compound, system, functional, remark, result
Si(110) with adsorbed H covering the rest of the surface, "band of the wag of SiH2 bonded to Ge and Si (one mode per cell) at the reacting site after the step Si2H6(g) → Si2H5* + H* (at two bonded surface atoms (bare Si and bare Ge)), cell area 1.3 nm²", PBEsol, not checked against measurements; the product may have lower forms, infrared intensity per cell for polarization perpendicular to the surface 59 km/mol
α-cristobalite SiO₂(101) surface with 4.9 single silanol groups per nm², "band of the O-H stretch of OH bonded to Hf and Si (one mode per cell) at the reacting site after the step Hf-O-H* + Hf(NMe2)4 → Hf-O-Hf(NMe2)3* + HNMe2 (earlier: HfCl4 binds at O-H and loses Cl as HCl, then H2O replaces the grafted group's Cl with OH, releasing HCl (three times)), cell area 1.6 nm²", rev-vdW-DF2, not checked against measurements; the product may have lower forms, infrared intensity per cell for polarization perpendicular to the surface 13 km/mol
clean Mo(110), "band of the Pt-C stretch of CH3 bonded to Pt (mixed with the Pt-C stretch of CH3 bonded to two Mo and Pt; one mode per cell) at the reacting site after the step Pt(MeCp)Me3 → Pt(MeCp)Me2* + Me*, cell area 1.1 nm²", PBEsol, "not checked against measurements; other bonds also changed, which the equation doesn't show; the product may have lower forms", infrared intensity per cell for polarization perpendicular to the surface 2.0 km/mol
amorphous InGaZnO₄ with 6.9 OH/nm², "band of the antisymmetric C-H stretch of CH3 bonded to C (mixed with the antisymmetric C-H stretch of CH2 bonded to C and Zn; 3 modes per cell) at the reacting site before the step O-H* + O-ZnEt* → (O)2Zn* + C2H6 (earlier: ZnEt2 binds at O-H and loses Et as C2H6), cell area 1.2 nm²", PBEsol, "not checked against measurements; one small patch, and a learned potential made the glass; rough, from few k-points", IR intensity per cell summed over both in-plane directions 28 km/mol
"SH/H-terminated Ge(100)-(2×1) (one of each per dimer, all SH on the same side of the dimer row)", "band of the bend of SH bonded to Ge (3 modes per cell) at the reacting site before the step S-H* + Hf(NMe2)4 → S-Hf(NMe2)3* + HNMe2, cell area 1.3 nm²", r2SCAN+rVV10, not checked against measurements, infrared intensity per cell for polarization perpendicular to the surface 4.3 km/mol